Simulation summary

Formula, Space group, System, Theory, Remark, Result
Al2ZnAuCa, "Imm2, No. 44", -, DFT (r2SCAN), -, magnitude of e²qQ/h at the Au site 139 MHz; highest-frequency Au NQR line 73.1 MHz
RuRb2F8, "C2/m, No. 12", -, r2SCAN shifted to the HSE06 gap, -, theoretical absorption onset relative to the band gap 0.24 eV; photovoltaic efficiency limit of a 0.5 μm film from direct optical transitions 0.5 %
Fe2ZrSiP, "I4mm, No. 107", -, r2SCAN + spin-orbit coupling, -, magnetocrystalline anisotropy energy per unit volume 0.046 MJ/m³; magnetic anisotropy energy (MAE) 0.0094 meV per magnetic atom
Sn3IrV12, "Pmmm, No. 47", 193Ir Mössbauer spectroscopy, DFT (r2SCAN), -, QS(Ir) -0.19 mm/s; EFG tensor eigenvalue Vzz for Ir -1.17 ×10²¹ V/m²; EFG asymmetry parameter η at the Ir site 0.54
PdCrZr2, "P4/mmm, No. 123", -, r2SCAN + spin-orbit coupling, -, magnetocrystalline anisotropy energy per unit volume 0.31 MJ/m³; magnetic anisotropy energy (MAE) 0.14 meV per magnetic atom; anisotropy field 3.7 T; magnetic hardness parameter κ 3.02; upper bound on (BH)_max 8 kJ/m³
K4IrO6, R-3c, -, DFT (r2SCAN), -, EFG tensor eigenvalue Vzz for Ir 22.1 ×10²¹ V/m²; EFG asymmetry parameter η at the Ir site 0.08; magnitude of e²qQ/h at the Ir site 435 MHz; highest-frequency Ir NQR line 218 MHz
In5Ge, "Cmmm, No. 65", -, DFT (r2SCAN), -, hull distance 118 meV/atom
Zn3Au2Pd, "P4/mmm, No. 123", -, DFT (r2SCAN), -, EFG tensor eigenvalue Vzz for Au 1.86 ×10²¹ V/m²; EFG asymmetry parameter η at the Au site 0.00
IrCoBa2, "R3m, No. 160", 193Ir Mössbauer spectroscopy, r2SCAN+rVV10, -, QS(Ir) 1.60 mm/s; EFG tensor eigenvalue Vzz for Ir 10.4 ×10²¹ V/m²; EFG asymmetry parameter η at the Ir site 0.00
ZnAuLa, "P-6m2, No. 187", 197Au Mössbauer spectroscopy, DFT (r2SCAN), -, QS(Au) 4.68 mm/s; EFG tensor eigenvalue Vzz for Au 44.1 ×10²¹ V/m²; EFG asymmetry parameter η at the Au site 0.00
C2/m CoGe(001) on P-4m2 AlInP2(001) [zincblende (100)], -, -, r2SCAN+rVV10, this method failed a lab check: work of separation, separation work 2.32 J/m²
TaAuRb2Te4, "Fddd, No. 70", -, r2SCAN+rVV10, -, EFG tensor eigenvalue Vzz for Au -15.0 ×10²¹ V/m²; EFG asymmetry parameter η at the Au site 0.15
Pd2Ge(10-10) on ZnO(10-10), -, -, r2SCAN+rVV10, -, shortest distance across the interface 1.93 Å; interfacial dipole -0.04 eV
YOF(0001) with a PbSe(111) overlayer, -, -, r2SCAN+rVV10 with HSE06 band edges, this method missed its lab check, conduction band offset (PbSe relative to YOF) -2.95 eV
In6PtGe2O9, "Fm-3m, No. 225", "Al incorporated on the Ge sublattice (Al_{Ge}), at the defect's most favorable μ limit", r2SCAN with HSE06 band edges, further charges may be stable, E_form at the VBM (q = -1) 1.62 eV
SnCa4P, "P4/mmm, No. 123", -, DFT (r2SCAN), -, worst-axis resistivity scaling figure of merit ρ0 × λ 105 ×10⁻¹⁶ Ω m²
cadmium uranate (CdUO4), "R-3m, No. 166", -, DFT (r2SCAN), -, polaron effective mass m*p (electron) 17 mₑ
Rh3Ni3Fe2, "Pmmm, No. 47", -, r2SCAN + spin-orbit coupling, -, m_orb(Fe) for M ∥ c 0.054 μ_B; orbital moment of Fe for a-axis magnetisation 0.056 μ_B
WBa2O3F4, "Cc, No. 9", interstitial W (W_{i}), r2SCAN with HSE06 band edges, further charges may be stable, charge-state transition level (3+/1+) referenced to the VBM 4.12 eV; charge-state transition level (3+/1+) under the CBM 1.17 eV; charge-state transition level (1+/0) referenced to the VBM 4.63 eV; charge-state transition level (1+/0) under the CBM 0.66 eV
MoMnSr2O6, "I4/m, No. 87", -, r2SCAN+U, -, root-mean-square displacement of Sr along one axis at 0 K 0.041 Å; root-mean-square displacement of Mn along one axis at 0 K 0.037 Å; root-mean-square displacement of Mo along one axis at 0 K 0.031 Å; root-mean-square displacement of O along one axis at 0 K 0.061 Å
Mo2Ba3LiO9, "P-3m1, No. 164", -, hybrid DFT (HSE06), -, largest sphere-integrated Mo moment magnitude 0.38 μ_B
Ga2Al4O9, P-3c1, holes, HSE06 + spin-orbit coupling, -, highest power factor normalised by the relaxation time at 900 K 38 ×10¹⁰ W/(m K² s)
Mn5Ir, Amm2, 193Ir Mössbauer spectrum, DFT (r2SCAN), -, QS(Ir) 1.75 mm/s; EFG tensor eigenvalue Vzz for Ir 11.3 ×10²¹ V/m²; EFG asymmetry parameter η at the Ir site 0.02
Ga13Nb5, "Cmmm, No. 65", -, HSE06 + spin-orbit coupling, -, "thermopower S (undoped, c direction, 300 K) 6 μV K⁻¹; thermopower S (undoped, c direction, 600 K) 12 μV K⁻¹; thermopower S (undoped, c direction, 900 K) 18 μV K⁻¹"
ThAu2Cs2Se4, "C2/m, No. 12", -, r2SCAN+rVV10, -, magnitude of e²qQ/h at the Au site 421 MHz; highest-frequency Au NQR line 212 MHz
Mn5LiBr12, "C2/m, No. 12", -, hybrid DFT (HSE06), -, largest sphere-integrated Mn moment magnitude 4.66 μ_B
C16H20AuN4NaO4S6, "P-1, No. 2", 197Au Mössbauer spectroscopy, r2SCAN+rVV10, -, QS(Au) 2.11 mm/s; EFG tensor eigenvalue Vzz for Au 18.5 ×10²¹ V/m²; EFG asymmetry parameter η at the Au site 0.68
BiF3(100) with a La2SiO5(010) overlayer, -, -, r2SCAN+rVV10 with HSE06 band edges, this method missed its lab check, conduction band offset (La2SiO5 relative to BiF3) 1.92 eV
pyrochlore neodymium iridate, -, -, DFT (r2SCAN), -, partial DOS of Nd 5d states at EF per eV and Nd atom 0.023; partial DOS of Ir 5d states at EF per eV and Ir atom 0.67; partial DOS of O 2p states at EF per eV and O atom 0.11
Pb9TiO11, P4, -, r2SCAN + spin-orbit coupling, -, undoped conductivity σ divided by scattering time τ at 900 K 5.9e-05 ×10¹⁸ per Ω m s
Ca contact to ZnS(001), -, -, r2SCAN with HSE06 band edges, this method failed a lab check: a barrier's change between two contacts on one III–V crystal; this method failed a lab check: a barrier's change between two nitrides or other such compounds on Si or Ge, n-type barrier height 0.78 eV; p-type barrier height 2.58 eV
Ca8P2N3, "C2/m, No. 12", -, DFT (r2SCAN), -, 3p-projected electron count per P site in the occupied bands 4.9; centre of gravity of the occupied P 3p states with respect to the top of the valence band -2.11 eV; 2p-projected electron count per N site in the occupied bands 4.9; centre of gravity of the occupied N 2p states with respect to the top of the valence band -2.19 eV